Computed values

Formula  System  Theory  Remark  log₁₀(k_−1/s⁻¹), reverse step, per site with θ = 1 for each reacting adsorbate, T = 300 °C
Al(acac)Cl* dissociation to AlCl* and acac* on Al/Co-terminated CoAl(110)  acac: acetylacetonate  harmonic transition-state theory on optB88-vdW//rev-vdW-DF2  the same calculation in rev-vdW-DF2 missed its lab check on barriers; DFT didn't follow the whole path  11.0
Al(C2H5)3 + TiI4 → Al(C2H5)3I + TiI3 reaction with all species adsorbed on Al-terminated Al3Ti(110)  -  harmonic transition-state theory on RPBE//rev-vdW-DF2  only an estimate, as no saddle converged; a reactant or product has no intact minimum  8.7
reaction H2* + I* → HI* + H* on Si-terminated hexagonal MoSi2(10-11)  -  harmonic transition-state theory on r²SCAN+rVV10//rev-vdW-DF2  the same calculation in rev-vdW-DF2 missed its lab check on barriers; DFT didn't follow the whole path  9.6
dissociation of H from adsorbed AlH2(N(CH3)3), leaving AlH(N(CH3)3)* with H* also adsorbed, at Rh(111)  -  harmonic transition-state theory on r²SCAN+rVV10//rev-vdW-DF2  the same calculation in rev-vdW-DF2 missed its lab check on barriers; the slab's lower magnetic state isn't used  12.5